Simulation summary

Ba2Sn0.389Zr0.611O4 (I4/mmm), randomly substituted solid solution
functional: r²SCAN
mean nearest neighbour distances (Sn–O): 2.08 Å
mean nearest neighbour distances (Zr–O): 2.10 Å

CdZnTe (Cd content 62.9%) (F-43m), randomly substituted solid solution
functional: r²SCAN+rVV10
mean nearest neighbour distances (Cd–Te): 2.81 Å
mean nearest neighbour distances (Zn–Te): 2.65 Å

Ni0.625Mg0.375WO4 (P2/c), random alloy
functional: r²SCAN+U
mean nearest neighbour distances (Ni–O): 2.07 Å
mean nearest neighbour distances (Mg–O): 2.08 Å

Hf2Ge0.75Ni0.25 (I4/mcm), randomly substituted solid solution
functional: r²SCAN
mean nearest neighbour distances (Hf–Ge): 2.81 Å
mean nearest neighbour distances (Hf–Ni): 2.78 Å
mean nearest neighbour distances (Ge–Ge): 2.69 Å
mean nearest neighbour distances (Ge–Ni): 2.58 Å
mean nearest neighbour distances (Ni–Ni): 2.49 Å

Ba0.238Pb0.762TiO3 (P4mm), randomly substituted solid solution
functional: r²SCAN
mean nearest neighbour distances (Ba–O): 2.77 Å
mean nearest neighbour distances (Pb–O): 2.65 Å

B0.938Fe0.062As (F-43m), randomly substituted solid solution
functional: r²SCAN
mean nearest neighbour distances (B–As): 2.08 Å
mean nearest neighbour distances (Fe–As): 2.26 Å

Cu2ZnSi0.375Sn0.625S4 (Pmn21), random alloy
functional: r²SCAN
mean nearest neighbour distances (Si–S): 2.17 Å
mean nearest neighbour distances (Sn–S): 2.42 Å

CaFe0.25Mg0.75Si2O6 (C2/c), randomly substituted solid solution
functional: r²SCAN+U
mean nearest neighbour distances (Fe–O): 2.13 Å
mean nearest neighbour distances (Mg–O): 2.08 Å

Ti1.167Nb3.833Te4 (I4/m), randomly substituted solid solution
functional: r²SCAN
mean nearest neighbour distances (Ti–Ti): 3.13 Å
mean nearest neighbour distances (Ti–Nb): 2.96 Å
mean nearest neighbour distances (Ti–Te): 2.85 Å
mean nearest neighbour distances (Nb–Nb): 2.93 Å
mean nearest neighbour distances (Nb–Te): 2.90 Å

Hf(S0.7435O0.2565)2 (P-3m1), randomly substituted solid solution
functional: r²SCAN+rVV10
mean nearest neighbour distances (Hf–S): 2.54 Å
mean nearest neighbour distances (Hf–O): 2.10 Å

Cd0.9Zn0.1SnAs2 (I-42d), randomly substituted solid solution
functional: r²SCAN+rVV10
mean nearest neighbour distances (Cd–As): 2.64 Å
mean nearest neighbour distances (Zn–As): 2.49 Å

Bi4Ge0.5Sn0.5Te7 (P-3m1), randomly substituted solid solution
functional: r²SCAN+rVV10
mean nearest neighbour distances (Ge–Te): 3.02 Å
mean nearest neighbour distances (Sn–Te): 3.13 Å

Gd2TiRuO7 (Fd-3m), random alloy
functional: r²SCAN
mean nearest neighbour distances (Ti–O): 1.97 Å
mean nearest neighbour distances (Ru–O): 2.00 Å

Ta1.875Ru1.125N5 (Cmcm), random alloy
functional: r²SCAN
remark: One of its two starts of the spins gave no result, and may have been far lower, so its energies are only upper limits
mean nearest neighbour distances (Ta–N): 2.09 Å
mean nearest neighbour distances (Ru–N): 2.06 Å

V0.125Ge0.875O2 (P4_2/mnm), randomly substituted solid solution
functional: r²SCAN+U
mean nearest neighbour distances (V–O): 1.91 Å
mean nearest neighbour distances (Ge–O): 1.89 Å

Mn5Si0.75Ge2.25 (P6_3/mcm), randomly substituted solid solution
functional: r²SCAN
mean nearest neighbour distances (Mn–Si): 2.52 Å
mean nearest neighbour distances (Mn–Ge): 2.57 Å
mean nearest neighbour distances (Si–Si): 2.81 Å
mean nearest neighbour distances (Si–Ge): 2.88 Å
mean nearest neighbour distances (Ge–Ge): 2.90 Å

LaRhCoGe2 (I4/mmm), randomly substituted solid solution
functional: r²SCAN
mean nearest neighbour distances (Rh–Ge): 2.46 Å
mean nearest neighbour distances (Co–Ge): 2.38 Å

Sc0.5V0.5N (Fm-3m), random alloy
functional: r²SCAN
mean nearest neighbour distances (Sc–N): 2.19 Å
mean nearest neighbour distances (V–N): 2.14 Å

CuAlTe0.5S1.5 (I-42d), random alloy
functional: r²SCAN+rVV10
mean nearest neighbour distances (Cu–Te): 2.55 Å
mean nearest neighbour distances (Cu–S): 2.32 Å
mean nearest neighbour distances (Al–Te): 2.57 Å
mean nearest neighbour distances (Al–S): 2.28 Å

Ir0.25Rh0.75O2 (P4_2/mnm), randomly substituted solid solution
functional: r²SCAN
mean nearest neighbour distances (Ir–O): 1.96 Å
mean nearest neighbour distances (Rh–O): 1.97 Å

(Gd0.75La0.25)2CuO4 (I4/mmm), randomly substituted solid solution
functional: r²SCAN
mean nearest neighbour distances (Gd–O): 2.28 Å
mean nearest neighbour distances (La–O): 2.37 Å

ZnCdTe (Zn content 37.5%) (P6_3mc), randomly substituted solid solution
functional: r²SCAN+rVV10
mean nearest neighbour distances (Zn–Te): 2.66 Å
mean nearest neighbour distances (Cd–Te): 2.81 Å

Pt0.762Hf0.238Se2 (P-3m1), random alloy
functional: r²SCAN+rVV10
mean nearest neighbour distances (Pt–Se): 2.52 Å
mean nearest neighbour distances (Hf–Se): 2.67 Å

Pb0.938V0.062O (P4/nmm), random alloy
functional: r²SCAN+rVV10
mean nearest neighbour distances (Pb–O): 2.32 Å
mean nearest neighbour distances (V–O): 1.98 Å